DFT-r2SCAN run on Ba2Pd2Sn (Fdd2) finished: volume = 29 Å³ per atom
r2SCAN+DMFT at 600 K with J = 0.55 eV and a fixed double counting, paramagnetic, with an assumed rate for phonons run on ScMn6Ge6 (P6/mmm), j: 0.55, double counting: fixed, bands: r2scan, kelvin: 600 finished: paramagnet's resistivity at 600 K by DMFT = 107 μΩ cm